L12 Fe3Pt in Pm-3m, Au substituting for Fe, 1 in 24 by DFT-PBEsol => a 3.691 angstrom, average distance from the impurity site to the 12 nearest atoms 2.671 angstrom, relative change in mean atomic volume 1.476 %
cubic YScPd2 in Fm-3m, neutral Pd-on-Y antisite defect, 32-atom simulation cell by DFT-r2SCAN => mean outward relaxation of the nearest neighbours around the defect 0.040 angstrom, maximum change in position of a host atom 0.263 angstrom
AgBS2, (001) slab, film thickness ~9 Å, plane indexed on the ordered lattice, O replacing the outermost S atoms by DFT-HSE06 => computed E_gap 2.9 eV
tetragonal CaMg2CdTe2Se2 in I4/mmm by DFT-PBEsol => D_calc 5.097 g/cm³, nearest-neighbor distance averaged over all atoms 2.886 angstrom, a 5.844 angstrom, cell parameter along the c axis 11.72 angstrom, mean Se–neighbor distance (6 nearest neighbors) 2.925 angstrom, mean Te–neighbor distance (6 nearest neighbors) 2.926 angstrom
ilmenite-type ZnSiO3 in R-3, Te dopant on a Si site, 1 in every 8 substituted by DFT-r2SCAN => a 4.860 angstrom, cell parameter along the c axis 13.78 angstrom, average distance from the impurity site to the 6 nearest atoms 2.115 angstrom, relative change in mean atomic volume 4.849 %
tetragonal Ni9Ge2As in P4/mmm, neutral Ge-on-Ni antisite defect (site 4 of 4), 48-atom supercell, elemental reference states by BEEF-vdW (remark: doubtful: it includes the strain energy of another functional's geometry) => formation enthalpy 1.7 eV
monoclinic SrBiF5 in C2/c, (110) surface, 8.4 Å slab by vdW-DF3-opt2 => electron affinity (EA) 2.3 eV
Cu4In3Sn in Pmm2, Hg substituting for In (site 2 of 3), 1 in 12 by DFT-PBEsol => density of states N(E) averaged over approximately E_F ± 0.4 eV 0.310 states/eV per atom